DFT results

1. Ag3W5 (Cmm2): r2SCAN enthalpy of formation 0.38 eV per atom
2. Al6As3In2Sb5 (P3m1), -1.5% biaxial strain in the (0001) plane, other dimensions held: TASK calculated bandgap 0.74 eV
3. Co2Ga5Sr (Immm): PET-OMat-S (machine-learned potential) bulk modulus 66 GPa
4. Cs2F6LiN (Fm-3m), at 6 GPa: r2SCANh calculated minimum direct energy gap 4.192 eV
5. Te4Zr5 (I4/m), +3% uniaxial strain along [100], other dimensions held: PBEsol mean density of states in a window of roughly ±0.2 eV centred on EF 0.632 states/eV per atom, total energy per atom referenced to zero strain 7.588 meV atom⁻¹, uniaxial tensile stress (negative in compression) 3.183 GPa
6. Ga2SeTe (P3m1): SevenNet-0+D3(BJ) (machine-learned potential) enthalpy of formation -0.43 eV per atom
7. AlAs2PSb2 (P3m1), at 3 GPa: LDA mean density of states in a window of roughly ±0.4 eV centred on EF 0.246 states/eV per atom
8. C8H12 (C2/c), at 6 GPa: HISS calculated minimum direct energy gap 7.956 eV, harmonic mean of the directional hole effective masses 3.749 m0